DFT results

Calculations on cadmium replacing indium in As3 Ga4 In2 Sb3 (P31m) (substitution level 1/6) with PBEsol yield a calculated HOMO-LUMO gap of 0.000 eV. Calculations on the (110) surface of ScTiCo2 (P4/mmm) (4.2 Å film) with PBEsol+SOC (remark: doubtful: it includes the strain energy of another functional's geometry) yield a surface energy σ of 1.8 J m-2. Calculations on the (110) surface of Hf3TaNi2 (Fmm2) (8.8 Å film) with HSE06 yield a work function of 3.9 eV. Calculations on Pb substituting for Al (site 3 of 3) in RuNi4Al5 (P4/mmm) (1 in 20) with optB88-vdW yield a D(E) averaged from about 0.4 eV below to about 0.4 eV above E_F of 0.442 states/eV per atom. Calculations on the (101) surface plane of Al3 Co2 Ni1 (P4/mmm) (10.7 Å thick film) with r2SCAN yield a work function of 4.1 eV. Calculations on O8 Si1 Sn3 (Immm) with DD-RSH-CAM yield a calculated widest DOS gap near the Fermi level E_F of 4.926 eV and a calculated HOMO-LUMO gap of 4.926 eV. With r2SCAN+rVV10, we obtain for In3 Ni1 Pd1 (P-3m1) a D(E) averaged from about 0.2 eV below to about 0.2 eV above E_F of 0.300 states/eV per atom. Calculations on a neutral tantalum monovacancy (site 2 of 2) in Hf3 S3 Se7 Ta2 (P3m1) (supercell of 45 atoms) with HSE06+D3(BJ) yield a D(E) averaged from about 0.4 eV below to about 0.4 eV above E_F of 0.182 states/eV per atom. With r2SCAN, we obtain for the (001) surface plane of Ag4 Ga5 Zn2 (C2/m) (6.3 Å thick film) an average nearest-neighbor distance of 2.713 Å, a film thickness (nucleus to nucleus) of 4.959 Å and a minimum distance between any two atoms of 2.682 Å. Calculations on the (110) surface plane of C1 In1 Zr3 (C2/m) (8.4 Å thick film) with r2SCAN+SOC yield a work function of 3.4 eV. Calculations on Cd3 Hg4 S6 Te4 Zn3 (Cm) with Stillinger-Weber (force field) yield a mean atomic volume of 26 Å3/atom. With PBEsol, we obtain for Ga2 S1 Te1 (P-3m1) a calculated smallest valence-to-conduction band gap at the same k-point of 0.649 eV. With PBEsol, we obtain for N5 Nb4 (I4/m) a D(E) averaged from about 0.4 eV below to about 0.4 eV above E_F of 0.236 states/eV per atom. Calculations on Al3 Li1 Ni3 Sc3 Zn2 (Imm2) with PBEsol yield a D(E) averaged from about 0.4 eV below to about 0.4 eV above E_F of 0.511 states/eV per atom, an isotropic shear modulus μ (Hill approximation) of 52.53 GPa, a polycrystalline Young's modulus (Hill) of 136.1 GPa, a highest phonon frequency at q = 0 for the cell used in the calculation of 450.7 cm^-1, a ΔE_mix vs. F-43m ScNiZnAl and F-43m ScNiLiAl of -6.706 meV/atom and an isotropic Poisson ratio (VRH) of 0.295. With r2SCAN+D3(BJ), we obtain for a neutral bromine monovacancy in HgC4N2H4Br2 (C2/m) (supercell of 26 atoms) a cell spin magnetic moment of 1 Bohr magnetons and a largest single-site spin moment (m_max) of 0.270 Bohr magnetons. Calculations on Al8 Ir1 Ti2 (P4/mmm) with PBEsol yield a mean atomic volume of 16 Å3/atom.